transition-state theory on r2SCAN+rVV10 predicts that a single Si adatom on Cu(100) (remark: this method missed its lab check on barriers; the prefactor is assumed, and may be tenfold off) has an exchange rate per path with a surface atom at 25 °C of 61 s⁻¹, an exchange rate per path with a surface atom at 100 °C of 10000 s⁻¹, an exchange rate per path with a surface atom at 250 °C of 3.5e+06 s⁻¹ and an exchange rate per path with a surface atom at 400 °C of 9e+07 s⁻¹.